[transition-state theory on rev-vdW-DF2//r²SCAN+rVV10 (no better than guessing on published processes)] clean Mo(110) compared with amorphous TiO₂ with an OH density of 4.1 nm⁻², initial uptake of MoCl5 with no inhibitor, P_prec = 10 Pa (remark: this method missed its lab check on sticking probabilities; first steps on ideal surfaces, not a film's selectivity; one patch of a glass that a learned potential made; the limits are for a further step that takes 1 s or no time; this approach missed its lab check on selectivity; uptake on Mo(110) may be too high): lower bound on log10(r_uptake on Mo(110) / r_uptake on TiO₂) at 400 °C = 0.0, lower bound on log10(r_uptake on Mo(110) / r_uptake on TiO₂) at 550 °C = 0.1, orders of magnitude by which uptake on Mo(110) is faster than on TiO₂ at 400 °C, upper limit = 1.2, orders of magnitude by which uptake on Mo(110) is faster than on TiO₂ at 550 °C, upper limit = 1.9